Simulation summary

Crystal & Case & Method & Remark & Result \\
\hline
a free-standing (100) film of 16 cation layers cut from tetragonal (P42/nmc) ZrO2 & indexed on a 3.6 × 3.6 × 5.2 Å cell, bare & r2SCAN+rVV10 & not checked against measurements & layer-averaged cation Bader charge (cation layer 1 from the surface, mean of top and bottom) 2.62 e; layer-averaged cation Bader charge (cation layer 2 from the surface, mean of top and bottom) 2.65 e; layer-averaged cation Bader charge (cation layer 3 from the surface, mean of top and bottom) 2.66 e; layer-averaged cation Bader charge (cation layer 4 from the surface, mean of top and bottom) 2.69 e; layer-averaged cation Bader charge (cation layer 5 from the surface, mean of top and bottom) 2.68 e; layer-averaged cation Bader charge (cation layer 6 from the surface, mean of top and bottom) 2.69 e \\
unsupported (001) nanosheet comprising 6 cationic layers of antipolar Pbca-HfO$_{2}$ & reference cell for hkl: 10.0 × 5.2 × 5.0 Å, adsorbate loading per face: 2 HF per 52 Å² & r2SCAN+rVV10 & not checked against measurements & layer-averaged cation Bader charge (cation layer 1 from the surface, mean of top and bottom) 2.65 e; layer-averaged cation Bader charge (cation layer 2 from the surface, mean of top and bottom) 2.65 e; layer-averaged cation Bader charge (cation layer 3 from the surface, mean of top and bottom) 2.66 e \\
free-standing (100) slab of monoclinic (P21/c) Hf$_{0.5}$Zr$_{0.5}$O$_{2}$ with 6 cation layers & layered Hf/Zr ordering, 1 adsorbed H$_{2}$O per face, 27 Å² surface cell & r2SCAN+rVV10 & not checked against measurements & layer-averaged cation Bader charge (cation layer 1 from the surface, mean of top and bottom) 2.63 e; layer-averaged cation Bader charge (cation layer 2 from the surface, mean of top and bottom) 2.66 e; layer-averaged cation Bader charge (cation layer 3 from the surface, mean of top and bottom) 2.66 e \\